We ran r2SCAN+rVV10 shifted to the HSE06 gap on YAg₃Sc₂Te₆ [#12] and found that its static refractive index n(0) is 3.24, its ion-clamped dielectric constant is 10.5, its RI at 589 nm is 4.24, its long-wavelength Δn is 0.154, its birefringence Δn at 589 nm is 0.591 and its absorption threshold for vertical transitions at α = 1 μm⁻¹ is 1.74 eV.
We ran r²SCAN on MoFe₄Al₃ [#123] and found that its slope of ln(magnetic moment) vs. ln(volume) is 1.68 and its bulk modulus (K) is 133 GPa.
When Rb3UF8 [I4/mmm] is calculated with r2SCAN+U, the onset of opposite-spin states below the top of the valence band is 2.10 eV and the onset of opposite-spin states above the bottom of the conduction band is 0.71 eV.
When PbCdMn₂Br₈ [#10] is calculated with HSE06, the computed bandgap energy is 3.4 eV.
We ran r²SCAN on Ni2RhTe2 [P21/m] and found that its ΔE_f is -0.2 eV atom⁻¹.
We ran r2SCAN+U on KV(CO₃)(PO₄) [#4] and found that its E_above_hull is 41 meV atom⁻¹ and its calculated density is 2.82 g/cc.
When In(SeO₃)F [#2] is calculated with r²SCAN, the hole effective mass along a direction 2° from [111] is 1.2 m_0, the hole effective mass along a direction 20° from [11̄0] is 4.7 m_0 and the hole effective mass along a direction 17° from [111̄] is 12 m_0.
When Cs₂AgCmI₆ [#225] is calculated with r2SCAN+rVV10, the largest local spin moment inside an integration sphere is 6.80 μB.
We ran r²SCAN on FeAlSi₂ [#63] and found that its mean atomic volume is 13 Å³ per atom.
When Na₅GeAs₃ [#14] is calculated with r²SCAN, the E_above_hull is 0.0 meV atom⁻¹, the cohesive energy is 2.51 eV atom⁻¹ and the calculated density is 3.27 g/cc.
When SrCoN [P42/mmc] is calculated with r²SCAN, the bare plasma frequency ω_pl is 0.59 eV, the Fermi velocity v_F (rms) is 2.33 ×10⁵ m/s, the ρλ is 477 ×10⁻¹⁶ Ω m², the lowest plasma frequency ω_p is 0.30 eV, the maximum plasma energy ħω_p is 0.93 eV and the ρ × λ (best axis) is 258 ×10⁻¹⁶ Ω m².
We ran r2SCAN+rVV10 on Ba₂GaPuS₅ [#36] and found that its mean net atomic charge of Ba from Bader analysis is 1.49 e, its mean net atomic charge of Ga from Bader analysis is 1.25 e, its mean net atomic charge of Pu from Bader analysis is 1.80 e and its mean net atomic charge of S from Bader analysis is -1.21 e.